First-principles data

* 3C-silicon carbide (space group F-43m), Fe substitutional on C, charge +1, 1 unpaired electron, Fe relaxed off the site, like an interstitial beside a vacancy, no free-carrier scattering, 1e20 defects/cm³: HSE06 (partly with r²SCAN force constants) + T-matrix and Boltzmann transport (remark: the same calculation in r2SCAN missed its lab check on dopants that give free carriers; the defect's scattering is probably a little low; leaves out scattering by the defect's spin or reorientation; from a small supercell, whose images affect the defect strongly) average phonon-defect scattering rate at 2 THz due to force-constant changes only 0.58 ns⁻¹, average phonon-defect scattering rate at 3 THz due to force-constant changes only 4.1 ns⁻¹, average phonon-defect scattering rate at 4 THz due to force-constant changes only 24 ns⁻¹, average phonon-defect scattering rate at 6 THz due to force-constant changes only 250 ns⁻¹, average phonon-defect scattering rate at 8 THz due to force-constant changes only 160 ns⁻¹, average phonon-defect scattering rate at 12 THz due to force-constant changes only 140 ns⁻¹